Computed values

the aqueous cleavage of the Si-H bond of SiH(SiH3)2-H (a cluster model of silicon) by water, no further explicit waters, etchant at 1 mol/L, direct path with no adduct / B3LYP-D4/C-PCM (remark: this method missed its lab check) / free energy difference at 25 °C between the two points that fix the ωB97M-V barrier (upper minus lower) 193.4 kJ/mol
cleavage of the Si–O bond in the Al silicate model cluster Si(OH)$_{3}$-OAl(OH)$_{2}$(H$_{2}$O) by aqueous OH⁻, extra explicit waters: 3, etchant: 1 M, mechanism: associative / B3LYP-D4/C-PCM (remark: this method missed its lab check; the metal has fewer neighbors than in many solids, so may react far more easily than its film; the metal may hold too few waters; forms with a further bridge, which can be much lower, were left out) / free energy difference at 25 °C between the two points that fix the ωB97M-V barrier (upper minus lower) 125.6 kJ/mol
water attack on cluster-modeled SiO$_{2}$ (SiF$_{3}$-OSi(OH)$_{2}$F) with Si-O bond rupture in aqueous solution, +3 explicit H2O, pure H2O, associative / B3LYP-D4/C-PCM (remark: this method missed its lab check) / free energy difference at 25 °C between the two points that fix the ωB97M-V barrier (upper minus lower) 28.6 kJ/mol
OH⁻-induced rupture of the Si–H bond of Si(OH)$_{3}$-H in aqueous media, extra explicit waters: 3, etchant: 1 M, mechanism: associative / B3LYP-D4/C-PCM (remark: this method missed its lab check) / free energy difference at 25 °C between the two points that fix the ωB97M-V barrier (upper minus lower) 75.8 kJ/mol
the aqueous cleavage of the Si-O bond of Si(OH)3-OAl(OH)3⁻ (a cluster model of a silicate of Al) by OH⁻, 3 further explicit waters, etchant at 1 mol/L, associative path / B3LYP-D4/C-PCM (remark: this method missed its lab check; continuum solvation is poor at so high a charge; the metal has fewer neighbors than in many solids, so may react far more easily than its film; the metal may hold too few waters; forms with a further bridge, which can be much lower, were left out) / free energy difference at 25 °C between the two points that fix the ωB97M-V barrier (upper minus lower) 81.6 kJ/mol
Si–O bond scission in aqueous Si(OH)$_{3}$-OSiH$_{3}$, a molecular model of SiO$_{2}$, by H2O with the aid of NH$_{3}$, extra explicit waters: 3, etchant: 1 M, mechanism: associative / B3LYP-D4/C-PCM (remark: this method missed its lab check) / free energy difference at 25 °C between the two points that fix the ωB97M-V barrier (upper minus lower) 66.6 kJ/mol
aqueous SiH$_{2}$(SiH$_{3}$)-SiH$_{3}$ + H2O reaction assisted by HF (Si–Si cleavage in a cluster model of silicon), 3 extra explicit H2O, [etchant] = 1 M, direct route, no adduct / B3LYP-D4/C-PCM (remark: this method missed its lab check) / free energy difference at 25 °C between the two points that fix the ωB97M-V barrier (upper minus lower) 155.9 kJ/mol
the aqueous cleavage of the Si-O bond of Si(CH2Cl)(OH)2-OSiH3 (a cluster model of a low-k film or a silane's monolayer) by HF2⁻, 3 further explicit waters, etchant at 1 mol/L, associative path / B3LYP-D4/C-PCM (remark: this method missed its lab check) / free energy difference at 25 °C between the two points that fix the ωB97M-V barrier (upper minus lower) 66.5 kJ/mol